r2SCAN meta-GGA gives a (0001)-oriented rhombohedral Y$_4$As$_3$ surface in R$\bar{3}$m, no. 166 a workfunction of 3.30 eV. r2SCAN meta-GGA predicts that a (011)-oriented orthorhombic TbAl$_4$ surface in Imma, no. 74 has a workfunction of 4.32 eV. r2SCAN meta-GGA predicts that the (210) face of tetragonal Ti-Ag-Be compound Ti₂AgBe₂ in P4/mbm, No. 127 has a workfunction of 4.50 eV. r2SCAN meta-GGA predicts that a (100)-oriented tetragonal Y$_2$GeS surface in I4$_1$/amd, no. 141 has a workfunction of 3.64 eV. r2SCAN meta-GGA gives a (310)-oriented tetragonal Tm$_4$HfN$_5$ surface in I4/m, no. 87 a workfunction of 1.86 eV. r2SCAN meta-GGA gives the (10-12) surface of Sc2Fe3Al in P63/mmc a workfunction of 3.37 eV. r2SCAN meta-GGA predicts that a (001)-oriented tetragonal Nb$_3$S$_2$ surface in I4/mmm, no. 139 has a workfunction of 4.12 eV. r2SCAN meta-GGA predicts that a (01$\bar{1}$2)-oriented trigonal NiCu$_2$ surface in P$\bar{3}$m1, no. 164 has a workfunction of 4.60 eV.